Simulation summary

Compound & Symmetry & Case & Theory & Calculated smallest direct gap [eV] \\
\hline
HfSn$_2$GeN$_4$ & Cm & +3% strain applied along the [010] axis & HSE06 & 2.321 \\